r2SCAN with HSE06 band edges predicts that diamond(001) with a Rh2Si overlayer (remark: this method failed its lab check) has a Schottky barrier to the conduction band of 4.48 eV and a Schottky barrier to the valence band of 0.81 eV.

r2SCAN with HSE06 band edges gives Cd2SeTe(001) with a MoIr3 overlayer (remark: this method failed its lab check) a Schottky barrier to the conduction band of 0.38 eV and a Schottky barrier to the valence band of 0.71 eV.

r2SCAN with HSE06 band edges gives F-terminated diamond(110) with a CaGe2 overlayer (remark: this method failed its lab check) a Schottky barrier to the conduction band of 2.36 eV and a Schottky barrier to the valence band of 2.94 eV.

r2SCAN+rVV10 with HSE06 band edges predicts that Ag(111)/rutile-type TiO2(101) has a Schottky barrier to the conduction band of 0.43 eV. As measured, Ag on TiO2 has a Schottky barrier for electrons of 0.9 eV (film, approximate, after annealing at 250 C in air, I-V).